DFT results

Crystal & System & Method & Remark & Cl 2p3/2 core-level shift with respect to Zr-bound Cl in gaseous ZrCl$_{4}$ [eV] \\
\hline
amorphous InGaZnO4 with 6.9 OH per nm² & Cl atom (bonded to Zr; accepting an H bond from O; Cl-Zr 2.44 Å) of intact adsorbed ZrCl4, coverage 0.86 per nm² & PBEsol ΔSCF on r2SCAN+rVV10 geometries & not checked against measurements; one small patch, and a learned potential made the glass; the surface is metastable, as it has a lower form; a bond of the surface opens & -3.57 \\